bimolecular abstraction CuI + CH<sub>3</sub> → Cu + CH<sub>3</sub>I in the gas phase / transition-state theory with Eckart tunneling on PBE0-D3(BJ)//ωB97X-D3(BJ) (remark: not checked against measurements) / log10 k<sub>HPL</sub> at 100 °C (k in cm³/molecule/s): -15.4 / log10 k<sub>HPL</sub> at 200 °C (k in cm³/molecule/s): -14.6 / log10 k<sub>HPL</sub> at 300 °C (k in cm³/molecule/s): -14.1 / log10 k<sub>HPL</sub> at 400 °C (k in cm³/molecule/s): -13.8
the gas-phase protolysis Ga(CH3)3 + HI → Ga(CH3)2I + CH4 / transition-state theory with Eckart tunneling on PW6B95-D3(BJ)//ωB97X-D3(BJ) (remark: the same calculation in ωB97M-V missed its lab check on rates) / log10 k<sub>HPL</sub> at 100 °C (k in cm³/molecule/s): -15.4 / log10 k<sub>HPL</sub> at 200 °C (k in cm³/molecule/s): -14.9 / log10 k<sub>HPL</sub> at 300 °C (k in cm³/molecule/s): -14.5 / log10 k<sub>HPL</sub> at 400 °C (k in cm³/molecule/s): -14.2
formation of MoO(SiH<sub>3</sub>O)(SiH<sub>3</sub>)F<sub>2</sub> from MoO<sub>2</sub>F<sub>2</sub> and Si<sub>2</sub>H<sub>6</sub> via gas-phase addition / transition-state theory with Eckart tunneling on ωB97M-V//ωB97X-D3(BJ) (remark: not checked against measurements; may be far slower at low pressure) / log10 k<sub>HPL</sub> at 100 °C (k in cm³/molecule/s): -30.9 / log10 k<sub>HPL</sub> at 200 °C (k in cm³/molecule/s): -27.4 / log10 k<sub>HPL</sub> at 300 °C (k in cm³/molecule/s): -25.2 / log10 k<sub>HPL</sub> at 400 °C (k in cm³/molecule/s): -23.6
gas-phase proton-transfer reaction ZrF<sub>4</sub> + N<sub>2</sub>H<sub>4</sub> → Zr(NH<sub>2</sub>NH)F<sub>3</sub> + HF / transition-state theory with Eckart tunneling on PW6B95-D3(BJ)//ωB97X-D3(BJ) (remark: the same calculation in ωB97M-V missed its lab check on rates) / log10 k<sub>HPL</sub> at 100 °C (k in cm³/molecule/s): -19.1 / log10 k<sub>HPL</sub> at 200 °C (k in cm³/molecule/s): -17.9 / log10 k<sub>HPL</sub> at 300 °C (k in cm³/molecule/s): -17.1 / log10 k<sub>HPL</sub> at 400 °C (k in cm³/molecule/s): -16.5
gas-phase reaction H2O + SiCl(OSiH3)3 → HCl + Si(OH)(OSiH3)3, second reactant: a molecular model of a chloride; surface modeled: silica / transition-state theory with Eckart tunneling on ωB97M-V//ωB97X-D3(BJ) (remark: not checked against measurements) / log10 k<sub>HPL</sub> at 100 °C (k in cm³/molecule/s): -25.2 / log10 k<sub>HPL</sub> at 200 °C (k in cm³/molecule/s): -23.0 / log10 k<sub>HPL</sub> at 300 °C (k in cm³/molecule/s): -21.5 / log10 k<sub>HPL</sub> at 400 °C (k in cm³/molecule/s): -20.4
metathesis reaction Rh(CH<sub>2</sub>CHCH<sub>2</sub>)<sub>3</sub> + Al(CH<sub>3</sub>)<sub>3</sub> → Rh(CH<sub>2</sub>CHCH<sub>2</sub>)<sub>2</sub>(CH<sub>3</sub>) + Al(CH<sub>2</sub>CHCH<sub>2</sub>)(CH<sub>3</sub>)<sub>2</sub> in the gas phase / transition-state theory with Eckart tunneling on PBE0-D3(BJ)//ωB97X-D3(BJ) (remark: not checked against measurements; part of the path wasn't followed, so the barrier may be higher; a lower saddle may exist) / log10 k<sub>HPL</sub> at 100 °C (k in cm³/molecule/s): -24.7 / log10 k<sub>HPL</sub> at 200 °C (k in cm³/molecule/s): -23.0 / log10 k<sub>HPL</sub> at 300 °C (k in cm³/molecule/s): -21.8 / log10 k<sub>HPL</sub> at 400 °C (k in cm³/molecule/s): -20.9
vapor-phase oxidative addition (OA) step RhCl(PF3)2 + NH3 → RhH(NH2)Cl(PF3)2 / transition-state theory with Eckart tunneling on ωB97M-V//ωB97X-D3(BJ) (remark: this method missed its lab check on rates; may be far slower at low pressure; the pair may be trapped as a complex) / log10 k<sub>HPL</sub> at 100 °C (k in cm³/molecule/s): -21.7 / log10 k<sub>HPL</sub> at 200 °C (k in cm³/molecule/s): -20.0 / log10 k<sub>HPL</sub> at 300 °C (k in cm³/molecule/s): -18.9 / log10 k<sub>HPL</sub> at 400 °C (k in cm³/molecule/s): -18.0
metathesis reaction SiCl<sub>4</sub> + Al(CH<sub>3</sub>)<sub>3</sub> → SiCl<sub>3</sub>CH<sub>3</sub> + Al(CH<sub>3</sub>)<sub>2</sub>Cl in the gas phase / transition-state theory with Eckart tunneling on ωB97M-V//ωB97X-D3(BJ) (remark: not checked against measurements) / log10 k<sub>HPL</sub> at 100 °C (k in cm³/molecule/s): -25.8 / log10 k<sub>HPL</sub> at 200 °C (k in cm³/molecule/s): -23.5 / log10 k<sub>HPL</sub> at 300 °C (k in cm³/molecule/s): -21.9 / log10 k<sub>HPL</sub> at 400 °C (k in cm³/molecule/s): -20.8
metathesis reaction TaI<sub>5</sub> + SiH<sub>2</sub>Cl<sub>2</sub> → TaHI<sub>4</sub> + SiHCl<sub>2</sub>I in the gas phase / transition-state theory with Eckart tunneling on r2SCAN-D4//ωB97X-D3(BJ) (remark: not checked against measurements) / log10 k<sub>HPL</sub> at 100 °C (k in cm³/molecule/s): -25.4 / log10 k<sub>HPL</sub> at 200 °C (k in cm³/molecule/s): -23.4 / log10 k<sub>HPL</sub> at 300 °C (k in cm³/molecule/s): -22.0 / log10 k<sub>HPL</sub> at 400 °C (k in cm³/molecule/s): -21.0
gas-phase abstraction reaction of GeCl<sub>4</sub> with CH<sub>3</sub> to give GeCl<sub>3</sub> and CH<sub>3</sub>Cl / transition-state theory with Eckart tunneling on PW6B95-D3(BJ)//ωB97X-D3(BJ) / log10 k<sub>HPL</sub> at 100 °C (k in cm³/molecule/s): -20.0 / log10 k<sub>HPL</sub> at 200 °C (k in cm³/molecule/s): -18.4 / log10 k<sub>HPL</sub> at 300 °C (k in cm³/molecule/s): -17.3 / log10 k<sub>HPL</sub> at 400 °C (k in cm³/molecule/s): -16.6
gas-phase reaction Ru(cyclo[CHCHCHCHN])(EtCp) + Si(OH)(NH2)3 → Ru(cyclo[CHCHCHCHN])(OSi(NH2)3) + EtCpH, second reactant: a molecular model of a silanol on nitride; surface modeled: silicon nitride; EtCpH: 1-ethylcyclopentadiene / transition-state theory with Eckart tunneling on r2SCAN-D4//ωB97X-D3(BJ) (remark: not checked against measurements; another of the model's groups binds in the highest saddle, which may lie too low; part of the path wasn't followed, so the barrier may be higher) / log10 k<sub>HPL</sub> at 100 °C (k in cm³/molecule/s): -37.1 / log10 k<sub>HPL</sub> at 200 °C (k in cm³/molecule/s): -32.9 / log10 k<sub>HPL</sub> at 300 °C (k in cm³/molecule/s): -30.1 / log10 k<sub>HPL</sub> at 400 °C (k in cm³/molecule/s): -28.2
the gas-phase reaction Si(CH3)2(N(CH3)2)2 + SiH(OSiH3)3 → SiH(CH3)2(N(CH3)2) + Si(OSiH3)3(N(CH3)2), second reactant: a molecular model of a hydride; surface modeled: silica / transition-state theory with Eckart tunneling on PW6B95-D3(BJ)//ωB97X-D3(BJ) (remark: not checked against measurements) / log10 k<sub>HPL</sub> at 100 °C (k in cm³/molecule/s): -30.9 / log10 k<sub>HPL</sub> at 200 °C (k in cm³/molecule/s): -28.0 / log10 k<sub>HPL</sub> at 300 °C (k in cm³/molecule/s): -26.1 / log10 k<sub>HPL</sub> at 400 °C (k in cm³/molecule/s): -24.8
gas-phase oxidative-addition pathway from RhCl(CO) + HI to RhHClI(CO) / transition-state theory with Eckart tunneling on PBE0-D3(BJ)//ωB97X-D3(BJ) (remark: the same calculation in ωB97M-V missed its lab check on rates; needs a change of spin, so may be far slower; overstated, as the saddle lies below the reactants; may be far slower at low pressure) / base-10 logarithm of the bimolecular rate constant in cm³ molecule⁻¹ s⁻¹ for the singlet path at 100 °C in the high-pressure limit: -9.6 / base-10 logarithm of the bimolecular rate constant in cm³ molecule⁻¹ s⁻¹ for the singlet path at 200 °C in the high-pressure limit: -9.6 / base-10 logarithm of the bimolecular rate constant in cm³ molecule⁻¹ s⁻¹ for the singlet path at 300 °C in the high-pressure limit: -9.6 / base-10 logarithm of the bimolecular rate constant in cm³ molecule⁻¹ s⁻¹ for the singlet path at 400 °C in the high-pressure limit: -9.7
the gas-phase abstraction RuF5 + H → RuF4 + HF / transition-state theory with Eckart tunneling on PBE0-D3(BJ)//ωB97X-D3(BJ) (remark: not checked against measurements; overstated, as the saddle lies below the reactants) / log10 k<sub>HPL</sub> at 100 °C (k in cm³/molecule/s): -8.7 / log10 k<sub>HPL</sub> at 200 °C (k in cm³/molecule/s): -8.7 / log10 k<sub>HPL</sub> at 300 °C (k in cm³/molecule/s): -8.8 / log10 k<sub>HPL</sub> at 400 °C (k in cm³/molecule/s): -8.9
gas-phase abstraction reaction of WF<sub>6</sub> with SiH<sub>3</sub> to give WF<sub>5</sub> and SiH<sub>3</sub>F / transition-state theory with Eckart tunneling on CCSD(T)//ωB97X-D3(BJ) (remark: not checked against measurements; strong spin-orbit coupling is left out; its basis overbinds saddles with such heavy atoms, so the barrier is probably too low) / log10 k<sub>HPL</sub> at 100 °C (k in cm³/molecule/s): -17.9 / log10 k<sub>HPL</sub> at 200 °C (k in cm³/molecule/s): -16.7 / log10 k<sub>HPL</sub> at 300 °C (k in cm³/molecule/s): -16.0 / log10 k<sub>HPL</sub> at 400 °C (k in cm³/molecule/s): -15.4
the gas-phase addition RuO4 + H2O → RuO3(OH)2 / transition-state theory with Eckart tunneling on r2SCAN-D4//ωB97X-D3(BJ) (remark: not checked against measurements; may be far slower at low pressure) / log10 k<sub>HPL</sub> at 100 °C (k in cm³/molecule/s): -28.0 / log10 k<sub>HPL</sub> at 200 °C (k in cm³/molecule/s): -24.8 / log10 k<sub>HPL</sub> at 300 °C (k in cm³/molecule/s): -22.7 / log10 k<sub>HPL</sub> at 400 °C (k in cm³/molecule/s): -21.1